DFT results

SrV2O6 in Pnma by perturbation theory (r²SCAN) => AMSET input high-frequency relative permittivity 4.3
AlInSb2 in P-4m2, no. 115 by perturbation theory (r²SCAN) => AMSET input high-frequency relative permittivity 12.0